Simulation summary

When the (100) surface of TiNbGeSi<sub>3</sub> in C2, no. 5 (slab thickness = 4.2 Å) is calculated with DFT (PBEsol), the workfunction is 4.5 eV.